DFT results

SrCaAg2 (No. 225) was studied in PBEsol, where its ΔHf equals -0.24 eV/atom. AgZn2BO4 (No. 121) was studied in HSE06, where its ΔHf equals -1.54 eV/atom. Within PBEsol, MgCdAs4 (No. 17) (2/2 SL) is found to have a ΔHf of -0.17 eV/atom. Within HSE06, ScZnGa5 (No. 123) is found to have a ΔHf of -0.22 eV/atom. Within HSE06, Sc2GeSe (R-3m) is found to have a ΔHf of -1.41 eV/atom. Within PBEsol, Ta2Ru (No. 139) is found to have a ΔHf of -0.27 eV/atom. Within HSE06, CsRb2ReO4 (No. 82) is found to have a ΔHf of -1.62 eV/atom. LaAgIn5 (No. 123) was studied in r2SCAN, where its ΔHf equals -0.36 eV/atom. Ag2Zn2AlGaTe6 (No. 1) was studied in BEEF-vdW, where its ΔHf equals -0.35 eV/atom. Within RPA@r2SCAN, CuO (No. 131) is found to have a ΔHf of -0.67 eV/atom. In the lab, CuO (tenorite, C2/c) shows a formation enthalpy of -157.3 kJ/mol (298 K). Ta2Nb4Mo3W3 (No. 139) was studied in PBEsol, where its ΔHf equals -0.11 eV/atom. Rb2ZnGeTe4 (I-42m) was studied in HSE06, where its ΔHf equals -0.70 eV/atom. Ti2MoSn (P4/mmm) was studied in HSE06, where its ΔHf equals -0.36 eV/atom. TaMoRhPt (No. 47) was studied in WC, where its ΔHf equals -0.49 eV/atom. Within r2SCAN, Na3EuBi2S6 (No. 12) is found to have a ΔHf of -1.21 eV/atom. Al4PAsSb2 (No. 38) was studied in r2SCAN, where its ΔHf equals -0.42 eV/atom. In3BP2Sb2 (No. 25) was studied in optPBE-vdW, where its ΔHf equals 0.15 eV/atom. In4GaAs4P (No. 44) was studied in r2SCAN, where its ΔHf equals -0.39 eV/atom. CdSn (Pm-3m) was studied in HSE06 (remark: doubtful: it includes the strain energy of another functional's geometry), where its ΔHf equals 0.16 eV/atom. Within HSE06, stannite-type Cu2CoSnS4 (remark: not the ground state) is found to have a ΔHf of -0.59 eV/atom. Within LDA, CaSiAs2 (No. 122) is found to have a ΔHf of -0.59 eV/atom. Within r2SCAN+D4+SOC, BaAl2Se2Te2 (No. 66) is found to have a ΔHf of -1.26 eV/atom. Ti2RhN (No. 166) was studied in RPA@r2SCAN, where its ΔHf equals -1.17 eV/atom. KRb3Pt2H4 (P-4m2) was studied in r2SCAN, where its ΔHf equals -0.38 eV/atom.